{"compound": "ruthenium metal", "space_group": "P6_3/mmc, No. 194", "system": "cleavage through a sheet of Cu on Ru sites in the (0001) plane, Cu areal density 15.79 nm⁻², i.e. 1 per 2D primitive cell, uncharged cell, interlayer spacing 2.13 Å at the cut", "method": "RPBE on rescaled r²SCAN geometries", "remark": "not checked against measurements", "change in the rigid work of separation per Cu atom (from the pure crystal's) [eV]": -0.79, "peak traction (in rigid separation, estimated at r2SCAN's peak opening) [GPa]": 21.6, "relative change in the peak traction (from the pure crystal's, estimated at r2SCAN's peak opening) [%]": -36.8}